DFT results

Formula	System	Method	Remark	Result
single gas-phase pair of neutral Cs and Tl atoms	CM-frame energies, classical scattering off the repulsive wall of the lowest electronic state found	scalar-relativistic PBE0	not checked against measurements	transport cross section at 100 eV 6.33 Å²; transport cross section at 300 eV 4.07 Å²; transport cross section at 1000 eV 2.36 Å²; transport cross section at 3000 eV 1.32 Å²
single gas-phase pair of neutral F and Cs atoms	head-on impact, CM-frame energies, lowest electronic state obtained	scalar-relativistic CCSD(T)	not checked against measurements	closest-approach distance at 1000 eV 0.4934 angstrom; closest-approach distance at 3000 eV 0.3255 angstrom
wurtzite AlN	substitutional germanium on the nitrogen site, net magnetization 1 μB (q = 0), 0 μB (q = -1)	HSE06	such energies were too low in their lab check	Eem^vert (e⁻ capture, initial q = 0) 1.93 eV; vertical optical transition energy for electron ionization at q = -1 3.34 eV; vertical transition energy for radiative hole capture, initial charge state -1 2.26 eV; vertical valence-band-to-defect transition energy, initial charge 0 3.67 eV
gas-phase ligand exchange between Ni(acac)2 and AlH3 to give NiH(acac) and AlH2(acac)	acac: acetylacetonate	ωB97X-D3(BJ)	a ground state's spin is unsure	distance between the Ni and O atoms of the reacting bond in the first reactant 1.93 angstrom; first-reactant Mayer bond order for the Ni–O bond that undergoes reaction 1.03; Hirshfeld charge q_Ni in reactant 1 0.42 e